Computed values

MoCl5 adsorbate on hexagonal La2O3(0001) bearing 10.0 OH per nm² from hydroxylation, associative (non-dissociative) adsorption at 0.83 nm⁻² / r2SCAN+rVV10 (remark: one of several forms of this termination; the surface is metastable, as it has a lower form; a bond of the surface opens) / shortest Cl-La bond length between adsorbate and surface 3.00 Å / shortest Mo-O bond length between adsorbate and surface 1.75 Å / shortest O-H···Cl hydrogen bond length, from surface H to acceptor Cl 2.16 Å / largest Δr(Mo–Cl) upon adsorption 0.338 Å